amorphous InGaZnO4 of low density (5.53 g/cm³), O atom (bonded to 2 In and 1 Ga at 1.83 to 2.13 Å) (the higher in coupling of 2 such), defect-free, quenched sample 6 by HSE06 on r2SCAN geometries (remark: such values missed their lab check; a learned potential made the glass) -> quadrupole coupling C_Q of ¹⁷O 5.26 MHz